Computed values

HSE06 predicts that ZnAlON [Pca21, No. 29] has a theoretical lowest direct bandgap of 3.71 eV.
HSE06 predicts that wolframite-type MnMoO4 has a theoretical lowest direct bandgap of 2.36 eV and a theoretical electronic band gap Eg with SOC included of 2.25 eV.